First-principles data

C substituting for O, with H added, near the a-SiO2/a-InGaZnO4 interface, 1.2 angstroms inside the SiO2 (amorphous) from interface 1
functional: DFT-HSE06
remark: one site in one model; the passivant doesn't stay bonded at the defect; includes a wider rearrangement of the stack; an unsure charge correction; this method missed its lab check
Fermi level above the amorphous InGaZnO4 VBM at which charge states +7 and +5 have equal formation energy: 1.10 eV
Fermi level above the amorphous InGaZnO4 VBM at which charge states +5 and 0 have equal formation energy: 2.40 eV